When an O atom (bonded to 3 In; 2.89 Å from the defect) at an O vacancy holding one H (charge +1; as H on metal; the missing O was bonded to 1 In and 2 Ga; nearest metals Ga at 1.9 Å, Ga at 1.9 Å, In at 2.4 Å, In at 3.4 Å and Ga at 3.5 Å) in In-Ga-O in the amorphous phase (In:Ga at. ratio 1:1) is calculated with DFT-r2SCAN (remark: not checked against measurements; a learned potential made the glass; without the cell's charged background, about 0.2 eV higher per unit of positive charge; with the core hole its sign may differ), the initial-state O 1s core-level binding energy shift relative to the O average in the defect-free film is -0.14 eV and the defect-induced initial-state shift in the O 1s binding energy of the same atom is 0.25 eV.

When the reactant complex of the gas-phase oxidative addition Mo(EtCp)2 + CH3CH2I → Mo(C2H5)(EtCp)2I (triplet electronic state) is calculated with PW6B95-D3(BJ)//ωB97X-D3(BJ) (remark: not checked against measurements), the ΔH(298 K) relative to separated reactants is -20.6 kJ/mol.

We ran HSE06-D3(BJ)//r2SCAN+rVV10 on the reaction In-O-H* + SiCl4 → In-O-SiCl3* + HCl (next cycle's ligand exchange; following O-H* + InMe3 → O-InMe2* + CH4 and then O-InMe2* + H2O → O-InMe(OH)* + CH4 and then O-InMe(OH)* + H2O → O-In(OH)2* + CH4; the grafted In is bonded to one O and one OH of the surface) on low-cristobalite SiO$_2$(101) carrying 4.9 single (Q³) SiOH groups per 100 Å² (1.63 nm² supercell) (remark: other bonds change too; the starting surface has a lower form) and found that its theoretical thin-slab band gap with surface states for the product surface after any gaseous product has desorbed is 6.32 eV, its highest occupied level of the slab relative to the vacuum level after the reaction and removal of any gaseous product is -8.82 eV and its E$_{LUMO}$ of the reacted slab vs. vacuum (any gas-phase product removed) is -2.50 eV.

When a Zn atom (bonded to 4 O; 2.03 Å from the defect) at an O vacancy (charge +2; the missing O was bonded to 1 In and 2 Zn; nearest metals Zn at 2.0 Å, Zn at 2.1 Å, In at 2.3 Å, Zn at 3.2 Å and In at 3.6 Å) in amorphous In-Zn oxide (In:Zn = 5:1) is calculated with HSE06 on r2SCAN geometries (remark: such values missed their lab check; a learned potential made the glass), the ⁶⁷Zn NQCC (C_Q) is -29.1 MHz.

We ran binary-encounter-Bethe (BEB) theory on G0W0 levels//ωB97X-D3(BJ) on gaseous Ta(CH2SiMe3)Cl4 (name: tetrachloro(trimethylsilylmethyl)tantalum) (remark: not checked against measurements) and found that its peak electron-impact total ionization cross section (TICS) is 34.2 Å² and its electron kinetic energy at the ionisation cross-section peak (E$_{peak}$) is 68 eV.

When ZrO$_2$ + 12.5 at.% Y (cation basis), orthorhombic Pbca, antipolar, with 3.12% of O sites empty to balance the dopant charge (epitaxially strained to the (001) plane of the polar phase at 0% biaxial strain, in its own lowest-energy orientation, single Zr$_{28}$Y$_4$O$_{62}$ SQS) is calculated with r2SCAN+rVV10 (remark: not checked against measurements; a more distorted form of the stress-free polar phase is lower), the energy above the polar Pca2_1 film is -17.7 meV per formula unit.

When the AlI$_3$ adsorbate on the RhAl(110) slab with mixed Al–Rh termination and a pre-existing I adlayer of 4.9 atoms/nm² (surface cell area 1.01 nm²) is calculated with rev-vdW-DF2 (remark: this method missed its lab check on clean surfaces; an adsorbed state may be short-lived), the adsorption energy E$_{ads}$ (negative = bound) is -0.64 eV.

When the etch step Br2(g) → Br (held as an anion, near the surface but with no covalent bond to it) + Br (on a further Ge and a further Ge), with the surface's Ge-Ge parted (the first reaction of Br2 near the Ge-Ge back bond of (*Ge)2GeBr2; once the site has reacted with 1 HBr) on dimerized Ge(100)-(2×1) with one terminal Ge-H bond per dimer atom (1.28 nm² surface cell) is calculated with r2SCAN+rVV10 (remark: its k-points omit Γ, so the gap may be too wide), the slab valence band maximum (VBM) including surface states, relative to vacuum, before reaction is -5.23 eV and the position of the slab's lowest empty level prior to reaction, with the vacuum level set to zero is -3.74 eV.

When zinc blende AlN co-doped with 4.17% Li and 8.33% Hf on the cation sites (zero external stress, random alloy modelled by one Al$_{42}$Hf$_4$Li$_2$N$_{48}$ SQS) is calculated with r2SCAN+rVV10, the effective coordination number of nitrogen is 3.9 and the d$_{mean}$(N), bond length is 1.908 Å.

We ran RPBE//rev-vdW-DF2 on the reaction Ta((CH3)3CN)(N(CH3)2)3* → Ta(N(CH3)2)3* + (CH3)3CN* on N-terminated ε-TaN(10-11) (remark: a much lower path may exist) and found that its forward barrier E$_a$,fwd, referenced to the adsorbed reactant is 1.41 eV and its E$_{TS}$ relative to the gas-phase reactant is 0.37 eV.

When an O atom (neighbours Ga at 1.79 Å (which has 4 O), Ga at 1.87 Å (5 O), Ga at 2.02 Å (4 O); 2.72 Å from the defect) at an O vacancy holding one H (charge 0; as H on metal; the missing O was bonded to 3 Ga; nearest metals Ga at 1.5 Å, Ga at 1.7 Å, Ga at 2.7 Å, Ga at 2.8 Å and Ga at 3.4 Å) in amorphous Ga2O3 is calculated with HSE06 on r2SCAN geometries (remark: not checked against measurements; a learned potential made the glass; this form is never the stable one in HSE06), the oxygen-17 isotropic hyperfine coupling (HFC) is -49.6 MHz, the ¹⁷O HFC tensor principal value of least magnitude is -40.2 MHz, the intermediate-magnitude principal value of the ¹⁷O hyperfine tensor is -40.3 MHz and the largest-magnitude principal value of the ¹⁷O hyperfine tensor is -68.3 MHz.

When a cluster of 2 titanium atoms on the tungsten (110) surface with half a monolayer of oxygen ordered (2×1) in threefold hollow sites (putative global minimum, including any reaction with the surface) is calculated with r2SCAN+rVV10 (remark: it reacts with the surface, and a lower structure may well be missing), the shortest Ti-Ti distance in the cluster is 2.79 Å, the d$_{min}$(O_surf) is 1.80 Å, the sum of the Bader charges of the cluster atoms is 3.11 e, the Hirshfeld-partitioned net spin moment on the supported cluster is 0.0 Bohr magnetons and the cluster adhesion energy referenced to the unrelaxed gas-phase cluster in its supported shape (positive means bound) is 10.45 eV.

When RuOF$_4$ + H$_2$O$_2$ → RuO(OOH)F$_3$ + HF (gas-phase protonolysis) is calculated with ωB97X-D3(BJ), the Ru–F bond distance (reacting bond, first reactant) is 1.83 Å, the Mayer bond index for the Ru-F bond that reacts in the first reactant is 0.83, the Hirshfeld atomic charge on ruthenium in reactant 1 is 1.00 e, the d(H–O) of the reacting bond in the second reactant is 0.97 Å and the Mayer bond order (MBO) of the reactive H–O bond in the second reactant is 0.98.

When the tetragonal P42/nmc phase of Hf$_{0.5}$Zr$_{0.5}$O$_2$ with La (6.25% of cation sites) and Gd (6.25% of cation sites), charge-balanced by vacancies on 3.12% of the O sublattice (zero external stress, random alloy modelled by one Hf$_{14}$Zr$_{14}$La$_2$Gd$_2$O$_{62}$ SQS) is calculated with r2SCAN+rVV10 (remark: not checked against measurements), the shortest axis of the pseudocubic unit cell is 5.131 Å, the second-longest pseudocubic lattice parameter is 5.132 Å and the longest cell edge in the pseudocubic setting is 5.180 Å.

When the reaction Cu(Me2amd)2* → Cu vacancy + Cu(Me2amd)2(g) (Me2amd = N,N'-dimethylacetamidinate) at a top Cu atom (originally bonded to 4 Cl) on (001) surface of CuCl$_2$ (1.67 nm² surface cell) is calculated with HSE06-D3(BJ)//r2SCAN+rVV10 (remark: not checked against measurements; a lower magnetic state may exist; a state is an ion pair, not a neutral adsorbed molecule; a state may be metastable; an electron also moves, which the equation doesn't show; its electronic state is in doubt), the energy change on desorption of the etch product is 1.70 eV.

We ran binary-encounter-Bethe (BEB) theory on Hartree-Fock orbitals with an ωB97M-V threshold on gaseous InMe2(NEt2) (name: (diethylamido)dimethylindium) (remark: this method missed its lab check) and found that its peak electron-impact total ionization cross section (TICS) is 23.4 Å².

We ran BEEF-vdW on rev-vdW-DF2 geometries on an ordered monolayer of the sulfonic acid C4H10O3S (R-SO3H → RSO3* + H*, R = butyl, H* on a surface anion) on adsorbate-free monoclinic ZrO$_2$($\bar{1}$11) surface (remark: not checked against measurements; a small difference, which magnifies errors) and found that its differential reaction energy per molecule from 2.25 to 4.51 molecules/nm² (negative = favorable) is -1.3 eV.

We ran r2SCAN+rVV10 on the reaction Si-O + HBr → Si-Br + H-O of one molecule with one Si-O bond in Si$_{42}$C$_{10}$O$_{64}$ model of amorphous silicon oxycarbide containing 9 at.% carbon and no hydrogen (at a single Si–O bond (length 1.67 Å) picked for a low-lying product, the Si attacked having 4 O bonded and the O leaving having 2 Si, angled 133° to the bond, TS) (remark: the glass is a bond-switching model) and found that its Bader charge on the attacked Si atom is 3.18 e, its Bader charge q(O) of the leaving atom is -1.53 e, its QTAIM charge of the molecule's Br atom is -0.57 e and its Bader charge on the transferred H atom is 0.54 e.

We ran DFT-HSE06 on Au on Si's site next to Se on Si's site in diamond cubic Si (Fd-3m) (charge +2, spin 1/2, about Cs symmetry, nucleus: Si with 4 Si at 2.34 to 2.37 Å, 6.08 Å from the atom with the most spin, mean of 2 alike) (remark: the isotropic part lacks core polarization) and found that its isotropic hyperfine constant a(²⁹Si) is -13.7 MHz and its anisotropic part b of the silicon-29 hyperfine interaction (where A∥ = a + 2b) is -4.69 MHz.

We ran optB88-vdW//rev-vdW-DF2 on the reaction TiCpCl3* → TiCl3* + (Cp)* on Al-terminated γ-TiAl(110) precovered with 5.8 C2H5 per nm² (surface cell area 1.37 nm²) (remark: the same calculation in rev-vdW-DF2 missed its lab check on clean surfaces' barriers; the surface itself rearranges; the layer rearranges into a higher form than its reference, and a lower one may exist; may include a further rebuilding of the surface; only an estimate, as no saddle converged; it binds differently on the clean surface; the clean surface's value is doubtful) and found that its transition-state energy relative to that on the clean surface, both referenced to the gas phase is 3.07 eV.

We ran ωB97X-D3(BJ) on the gas-phase formation of TiH$_3$I and SiH$_3$I from TiH$_2$I$_2$ and SiH$_4$ via ligand exchange and found that its new Ti–H bond length in the first product is 1.68 Å, its Mayer bond order of the first product's new titanium–hydrogen bond is 0.97, its q$_{Hirshfeld}$(Ti) in product 1 is 0.46 e, its new Si–I bond length in the second product is 2.42 Å, its BO_Mayer(Si–I) of the new bond in product 2 is 1.14 and its Hirshfeld charge on Si in the second product is 0.28 e.

When the transition state of the gas-phase insertion MoCp2Cl2 + SiCl2 → Mo(SiCl3)Cp2Cl (on the singlet potential energy surface) is calculated with ωB97X-D3(BJ) (remark: spin-contaminated), the magnitude of the imaginary wavenumber is 395 cm-1, the Hirshfeld charge of the first reactant fragment is 0.33 e and the absolute value of the total spin population summed over the first reactant's atoms is 0.24.

When a short-circuited TiN(111)/HfO$_2$(001)/TiN(111) capacitor with a polar Pca2_1 film and Ti-terminated electrodes (abrupt monodomain MFM stack, ferroelectric of 10 cation layers, rs-TiN strained to its lattice, P with respect to cubic fluorite) is calculated with RPBE on r2SCAN+rVV10 geometries (remark: the same calculation in HSE06 missed its lab check), the E$_C$ − E$_F$ at the interface that the polarisation points away from is 1.09 eV, the Schottky barrier for electrons Φ$_{Bn}$ (P toward the contact) is 1.18 eV, the hole injection barrier at the electrode from which the polarization points away is 3.47 eV and the hole Schottky barrier height with polarization pointing toward the interface is 3.38 eV.

We ran PBEsol on HSE06 geometries on $\mathrm{As_{Si}}$–$\mathrm{Cl_{C}}$ in 4H-SiC (4H polytype, charge -1, spin 1/2, on the hexagonal site of C and the hexagonal site of Si, about C1 symmetry, nucleus: Cl with 2 Si at 2.12 to 2.40 Å, part of the defect, 2.4 Å from the atom with the most spin) and found that its quadrupolar coupling constant C$_Q$ of chlorine-35 is -22.3 MHz and its Voronoi atomic spin population ρ is 0.018 electrons.